BeSiSb₂ (I4̄2d, tetragonal), at T = 300 K
functional: r²SCAN+rVV10
median mean free path Λ of thermal energy carriers: 310 nm
thermal-conductivity-weighted median phonon group velocity: 2.5 km s⁻¹
median lifetime of heat-carrying phonons: 130 ps

Ge₃O₄ (Pbam, orthorhombic), at T = 600 K
functional: r²SCAN
median mean free path Λ of thermal energy carriers: 15 nm
thermal-conductivity-weighted median phonon group velocity: 2.9 km s⁻¹
median lifetime of heat-carrying phonons: 5.2 ps

ordered In₀.₇₅Ga₀.₂₅Sb (P4̄3m, cubic), at T = 600 K
functional: r²SCAN+rVV10
median mean free path Λ of thermal energy carriers: 76 nm
thermal-conductivity-weighted median phonon group velocity: 1.9 km s⁻¹
median lifetime of heat-carrying phonons: 42 ps

Zn2GeO4 (P4122), at 600 K
functional: r²SCAN
median mean free path Λ of thermal energy carriers: 64 nm
thermal-conductivity-weighted median phonon group velocity: 3.6 km s⁻¹
median lifetime of heat-carrying phonons: 13 ps

Mn₃Nb₆O₁₁ (P3̄m1, trigonal), at T = 300 K
functional: r²SCAN+U
median mean free path Λ of thermal energy carriers: 100 nm
thermal-conductivity-weighted median phonon group velocity: 3.5 km s⁻¹
median lifetime of heat-carrying phonons: 25 ps

Ta₂FePtSn₂ (I4̄2d, tetragonal), at T = 300 K
functional: r²SCAN
median mean free path Λ of thermal energy carriers: 77 nm
thermal-conductivity-weighted median phonon group velocity: 2.4 km s⁻¹
median lifetime of heat-carrying phonons: 28 ps

Sr₄ZrN₄ (P1̄, triclinic), at T = 600 K
functional: r²SCAN
median mean free path Λ of thermal energy carriers: 12 nm
thermal-conductivity-weighted median phonon group velocity: 2.6 km s⁻¹
median lifetime of heat-carrying phonons: 4.0 ps

perovskite LuGaO₃, at T = 600 K
functional: r²SCAN
median mean free path Λ of thermal energy carriers: 18 nm
thermal-conductivity-weighted median phonon group velocity: 2.8 km s⁻¹
median lifetime of heat-carrying phonons: 6.5 ps

CuAu-ordered In₀.₅Al₀.₅As (P4̄m2, tetragonal), at T = 300 K
functional: r²SCAN+rVV10
median mean free path Λ of thermal energy carriers: 200 nm
thermal-conductivity-weighted median phonon group velocity: 2.3 km s⁻¹
median lifetime of heat-carrying phonons: 82 ps

Mn₅SnO₁₂ (C2/m, monoclinic), at T = 600 K
functional: r²SCAN+U+rVV10
median mean free path Λ of thermal energy carriers: 19 nm
thermal-conductivity-weighted median phonon group velocity: 4.8 km s⁻¹
median lifetime of heat-carrying phonons: 3.7 ps

Zr2Ni2AlSb (I-42d), at 300 K
functional: r²SCAN
median mean free path Λ of thermal energy carriers: 60 nm
thermal-conductivity-weighted median phonon group velocity: 3.2 km s⁻¹
median lifetime of heat-carrying phonons: 17 ps

Ba₃P₃N₇ (P2/c, monoclinic), at T = 300 K
functional: r²SCAN
median mean free path Λ of thermal energy carriers: 100 nm
thermal-conductivity-weighted median phonon group velocity: 2.9 km s⁻¹
median lifetime of heat-carrying phonons: 29 ps

ordered Zr₀.₂₅Ti₀.₇₅N (Pm3̄m, cubic), at T = 600 K
functional: r²SCAN
median mean free path Λ of thermal energy carriers: 51 nm
thermal-conductivity-weighted median phonon group velocity: 4.9 km s⁻¹
median lifetime of heat-carrying phonons: 9.5 ps

Ba₆SrZr(BO₃)₆ (R3̄, rhombohedral), at T = 600 K
functional: r²SCAN
median mean free path Λ of thermal energy carriers: 10 nm
thermal-conductivity-weighted median phonon group velocity: 2.3 km s⁻¹
median lifetime of heat-carrying phonons: 3.9 ps

ordered Ba₀.₇₅Sr₀.₂₅Te (Cmmm, orthorhombic), at T = 300 K
functional: r²SCAN+rVV10
median mean free path Λ of thermal energy carriers: 32 nm
thermal-conductivity-weighted median phonon group velocity: 1.6 km s⁻¹
median lifetime of heat-carrying phonons: 17 ps

CsYCdSe₃ (Cmcm, orthorhombic), at T = 300 K
functional: r²SCAN+rVV10
median mean free path Λ of thermal energy carriers: 11 nm
thermal-conductivity-weighted median phonon group velocity: 1.5 km s⁻¹
median lifetime of heat-carrying phonons: 8.4 ps

Lu₇YO₁₂ (I2₁2₁2₁, orthorhombic), at T = 300 K
functional: r²SCAN
median mean free path Λ of thermal energy carriers: 150 nm
thermal-conductivity-weighted median phonon group velocity: 2.6 km s⁻¹
median lifetime of heat-carrying phonons: 52 ps

Sr₂Bi₂O₅ (Pnma, orthorhombic), at T = 600 K
functional: r²SCAN
median mean free path Λ of thermal energy carriers: 20 nm
thermal-conductivity-weighted median phonon group velocity: 1.8 km s⁻¹
median lifetime of heat-carrying phonons: 10 ps

perovskite YGaO₃, at T = 600 K
functional: r²SCAN
median mean free path Λ of thermal energy carriers: 17 nm
thermal-conductivity-weighted median phonon group velocity: 3.5 km s⁻¹
median lifetime of heat-carrying phonons: 3.9 ps

MnBO3 (C2/c), at 300 K
functional: r²SCAN+U
median mean free path Λ of thermal energy carriers: 23 nm
thermal-conductivity-weighted median phonon group velocity: 4.0 km s⁻¹
median lifetime of heat-carrying phonons: 5.5 ps

CoMn₂S₄ (C2/m, monoclinic), at T = 300 K
functional: r²SCAN
median mean free path Λ of thermal energy carriers: 5.1 nm
thermal-conductivity-weighted median phonon group velocity: 2.6 km s⁻¹
median lifetime of heat-carrying phonons: 1.9 ps

double perovskite Ba₂YOsO₆, at T = 300 K
functional: r²SCAN
median mean free path Λ of thermal energy carriers: 13 nm
thermal-conductivity-weighted median phonon group velocity: 2.9 km s⁻¹
median lifetime of heat-carrying phonons: 7.6 ps

MgGeP₂ (I4̄2d, tetragonal), at T = 300 K
functional: r²SCAN
median mean free path Λ of thermal energy carriers: 200 nm
thermal-conductivity-weighted median phonon group velocity: 3.2 km s⁻¹
median lifetime of heat-carrying phonons: 54 ps

Cu2HgSiSe3S (Cm), at 300 K
functional: r²SCAN
median mean free path Λ of thermal energy carriers: 53 nm
thermal-conductivity-weighted median phonon group velocity: 1.8 km s⁻¹
median lifetime of heat-carrying phonons: 27 ps